Simulation summary

Formula; Space group; Functional; net magnetization [μB/atom]
Ru2LaSbN; Cmcm; DFT (r2SCAN); 0.00
Hf4Mo4B16H; P3m1; DFT (r2SCAN); 0.00